DFT results

crystal; space group; case; functional; remark; result
aqueous equilibrium [Ce(H2O)9]⁴⁺ + H2PO4⁻ ⇌ [Ce(H2PO4)(H2O)8]³⁺ + H2O; -; ligand, in any protonation state: phosphate; ωB97M-V/C-PCM//B3LYP-D4 with no outer waters; the same calculation in ωB97M-V/SMD missed its lab check; log10 of the stability constant at 25 °C 22.8
polar orthorhombic (Pca21) ZrO2 with Er on 6.25% of the cation sites and compensating vacancies on 1.56% of the O sites; -; stress-free, one quasi-random Zr30Er2O63 cell, single domain, axis 1 the long one and 3 along the polarization as counted from fluorite; HSE; not checked against measurements; "elastic stiffness constant C11 336 GPa; elastic stiffness constant C22 388 GPa; elastic stiffness constant C33 388 GPa; elastic stiffness constant C23 129 GPa; elastic stiffness constant C13 102 GPa; elastic stiffness constant C12 133 GPa"
zinc-blende GaP; F-43m; F on P's site, charge +2, F relaxed off the site, no free-carrier scattering, 1e20 defects/cm³; PBEsol (partly with r²SCAN force constants) + T-matrix and Boltzmann transport; "the same calculation in r2SCAN missed its lab check on dopants that give free carriers; the defect's scattering is probably a little low"; "suppression of the phonon thermal conductivity at 300 K 73 %; Δ(1/κ) at 300 K 28 m K/kW"
tetragonal-phase ZrO₂ with space group P42/nmc; -; epitaxially strained to the (001) plane of the polar phase at -1% biaxial strain, in its own lowest-energy orientation; HSE06 on r²SCAN+rVV10 geometries; not checked against measurements; calculated bandgap energy 5.73 eV
Cl interstitial in an amorphous In-Ga mixed oxide (In:Ga = 1:1 by moles of metal); -; site optimized at q = -1 to chloride, Cl bound to In neighbors at 2.59 Å, 2.60 Å and 2.78 Å, εF at the CBM, Cl chemical potential from ½Cl₂; r²SCAN; "a learned potential made the glass; not checked against measurements; one site in one model"; energy of formation for charge state -1 -0.62 eV
gaseous (allyl)(cyclopentadienyl)palladium (PdCp(allyl)); -; "C atom (bonded to H, 2 C and Pd; C-C 1.42 Å, C-Pd 2.06 Å), molecule in vacuo"; r²SCAN on r²SCAN+rVV10 geometries; -; "Bader effective charge of carbon in the ground state -0.07 e; final-state Bader charge of C, including the core-hole charge -1.20 e"
H/Si(100)-(2×1) with H-Si-Si-H dimers; -; etch step (*Si)2(*SiH)SiH + NF2(g) → (*Si)2(*SiH)Si• + NHF2(g) (NF2• taking H), in-plane cell area of 1.18 nm²; rev-vdW-DF2//r²SCAN+rVV10; "r2SCAN+rVV10 missed its lab check on barriers; semilocal DFT tends to lower or remove radicals' barriers"; "activation energy from the adsorbed state 0.26 eV; ETS (relative to separated reactants) 0.14 eV; E(TS) − E(adsorbed products) 0.23 eV; overall activation barrier including desorption (largest uphill energy difference from any state to a later one) 0.27 eV"
monoclinic HfO₂; -; Cᵢ center, total magnetic moment 0 μB for q = +4 and 1 μB for q = +3, metastable configuration at q = +4; r²SCAN; "one charge is never the lowest (negative U); other motions may carry the capture; such barriers missed their lab check, and real ones can be far lower"; Marcus activation energy for electron capture by the defect in charge state +4 0.11 eV
(101) surface of α-cristobalite SiO₂ with a single-silanol density of 4.9 nm⁻²; -; "O atom (in Cl3HHfLaO2; bonded to H and La; accepting an H bond from O) of the adsorbed product of the step La-O-H* + HfCl4 → La-O-HfCl3* + HCl (earlier: LaCp3 binds at O-H and loses Cp as CpH, then H2O replaces the grafted group's Cp with OH, releasing CpH (twice)), adsorbed at an areal density of 0.61/nm²"; r²SCAN+rVV10; the product may have lower forms; "d(O–H) 0.96 Å; d(O–La) 2.24 Å; H-to-acceptor distance in the hydrogen bond received from oxygen 1.71 Å; Δz above the uppermost heavy atom of the adsorbate-free surface 2.1 Å"
gaseous RuH3; -; name: ruthenium trihydride; ωB97X-D3(BJ); -; ZPVE 0.530 eV
α-GaN; -; Ga_N center, μ_tot(q = +2) = 2 μB, μ_tot(q = +1) = 3 μB; r²SCAN; "the carrier changes its orbital on the way; such barriers missed their lab check, and real ones can be far lower"; "classical electron trapping barrier from configuration-coordinate potential energy curves, defect charge +2 before capture 0.34 eV; Marcus activation energy for electron capture by the defect in charge state +2 0.59 eV; activation barrier for capture of a hole at charge +1, Marcus model 0.00 eV"
(101) twin in MnP-type NiSi; -; -; RPBE; "not checked against measurements; a lower structure may exist"; W_sep (work of separation) 2.78 J m⁻²
transition state in the aqueous oxidation of the Ge-H bond of GeH2(SiH3)-H (a cluster model of SiGe) by peracetic acid; -; "3 further explicit waters, etchant at 1 mol/L, one-step oxidation; at this point: Ge-O forms, H-O forms, Ge-H breaks and O-O breaks"; ωB97M-V/SMD//B3LYP-D4; probably too high, as this functional overestimates saddles with a long O-O bond; "Wiberg bond order (WBO) of the germanium–hydrogen bond to the leaving group 0.66; IAO charge on the central Ge atom 0.29 e; leaving H atom charge (IAO) 0.02 e; bond order (Wiberg) of the nascent Ge–O bond 0.12"
zinc-blende GeSi; -; Hᵢ center, ordered approximant, net defect charge +1 e; r²SCAN + T-matrix; "not checked against measurements; the real, disordered material conducts heat much less well; rough, as an atom is too loosely held to be harmonic"; resonance frequency for phonon scattering 2.4 THz
4H-SiC; P6₃mc, #186; O_C-Vac_Si pair, 4H polytype, charge +1, spin 3/2, on the hexagonal site of C and the quasi-cubic site of Si, about Cs symmetry, nucleus: C with 4 Si at 1.86 to 1.95 Å, 3.12 Å from the atom with the most spin; PBEsol on HSE06 geometries; "a state with opposed spins is lower; not HSE06's ground state"; "isotropic ¹³C hyperfine coupling constant 11.3 MHz; dipolar ¹³C hyperfine coupling constant T (A∥ = a_iso + 2T) -1.05 MHz; net spin within the atom's Voronoi cell 0.059 electrons"
antiparallel bilayer PtS₂ with AbC AcB stacking; -; εxx = εyy = +2%, atomic planes listed from the bottom, A/B/C for anions and a/b/c for cations; optB86b-vdW; not checked against measurements; "Δφ (electrostatic potential in vacuum, above minus below) 102.9 mV; interlayer shear mode of rigid layers 20.5 cm^-1; wavenumber of the rigid-layer breathing mode 31.6 cm^-1; average electrostatic potential at the top-layer atoms relative to the bottom-layer atoms 95.2 mV"
SiFI₂ on Si-terminated Mo₃Si(110); -; -; RPBE//rev-vdW-DF2; the same calculation in rev-vdW-DF2 missed its lab check; formation energy relative to HF(g), SiH₄(g), HI(g) and H₂(g) -3.27 eV
aqueous conversion of [RuOF3(OH)(H2O)] (distorted octahedral, singlet) to [RuOF3(OH)(H2O)] (octahedral, triplet); -; -; r²SCAN-D4/SMD//B3LYP-D4 with no outer waters; not checked against measurements; standard Gibbs energy change at 25 °C -8.6 kJ/mol
bare Cu(111); -; "reaction HfCp(NMe2)3 → C11H22HfN3* + H* (by C-H scission; HfCp(NMe2)3 = (cyclopentadienyl)tris(dimethylamido)hafnium) at a full inhibitor layer of CF3COOH (bound by CF3COOH → C2O2F3* + ½ H2; 6.1 per nm²), less one molecule per cell,, 1.48 nm² cell"; optB88-vdW//r²SCAN+rVV10; "not checked against measurements; an unconfirmed saddle; the adsorbed precursor is ionized, so this holds only at about one per cell; the inhibitors move aside, over an unknown barrier"; activation barrier from the adsorbed state 0.96 eV
low-density amorphous InGaZnO₄ (5.24 g/cm³); -; "In atom (neighbours O at 2.09, 2.11, 2.12, 2.17 and 2.22 Å; nearest metal In at 3.11 Å; 2.29 Å from the defect) at an O vacancy (charge +1; the missing O was bonded to 2 In and 1 Ga; nearest metals Ga at 1.8 Å, In at 2.3 Å, In at 2.4 Å, Ga at 3.2 Å and In at 3.4 Å)"; r²SCAN; "not checked against measurements; a learned potential made the glass; this method's Ga and In couplings were 30 to 70% too small in two measured radicals; the isotropic part lacks core polarization; this form is never the stable one in HSE06"; "isotropic part of the ¹¹⁵In hyperfine tensor 109 MHz; smallest-magnitude eigenvalue of the In-115 hyperfine matrix 102 MHz; intermediate-magnitude principal value of the ¹¹⁵In hyperfine tensor 103 MHz; strongest principal hyperfine coupling to the indium-115 nucleus 122 MHz"
Ru(0001) with one fcc-bound H atom per top-layer Ru atom; -; "C atom (in C6H18N3Sn; bonded to 3 H and N; one of 6 alike) of reacted Sn(NMe2)4 (split into C6H18N3Sn (on Ru) and C2H7N (with H from the slab, with no bond to the surface)), adsorbed at an areal density of 0.99/nm²"; RPBE ΔSCF on r²SCAN+rVV10 geometries; "not checked against measurements; other products may be lower; the hole is probably overscreened in this small cell; a charge-transfer final state, so the main line may lie higher"; work-function-corrected C 1s binding energy shift (adsorbate-free surface Φ added) from C bonded to 3 H and N in tetrakis(dimethylamido)tin(IV) vapour -0.60 eV
β-Si3N4(0001) with 6.0 OH and 6.0 NH per nm²; -; bis(cyclopentadienyl)dihydridomolybdenum adsorbed, 1.50 nm² cell, gas at 10 Pa; transition-state theory on optB88-vdW//r²SCAN+rVV10; "not checked against measurements; the slab has a lower form"; log10 θ_mol,eq (fractional, non-reactive) at 250 °C -5.1
HCl adsorbed on the clean, buckled-dimer Ge(100)-p(2×2) surface; -; molecularly adsorbed at 0.78 per nm²; r²SCAN+rVV10; at best metastable, as a reacted form is lower in r2SCAN+rVV10; "shortest bond from adsorbate Cl to surface Ge 2.74 Å; largest change in d(Cl–H) from the free to the adsorbed molecule 0.076 Å"
single rhodium adatom on suspended monolayer TiS₂ (1T polytype) without defects; -; -; HSE06+rVV10 on r²SCAN+rVV10 geometries; the same calculation in r2SCAN+rVV10 missed its lab check; "−ΔE_ads at the most stable site, relative to the free atom 4.03 eV; energy at the penetration transition state, referenced to the free atom -2.40 eV"